First-principles data

loss of one H atom from adsorbed CH2OH to the surface, forming CHOH* and H*, on Si-terminated TiSi2 (C54) (111) by harmonic transition-state theory on optB88-vdW//rev-vdW-DF2 (remark: the same calculation in rev-vdW-DF2 missed its lab check on barriers) -> decadic logarithm of the forward rate coefficient in s⁻¹ at 200 °C 4.5, decadic logarithm of the forward rate coefficient in s⁻¹ at 300 °C 6.0, decadic logarithm of the forward rate coefficient in s⁻¹ at 400 °C 7.1, log10 of the site-normalized backward rate constant in s⁻¹ at unit coverages, 300 °C 9.6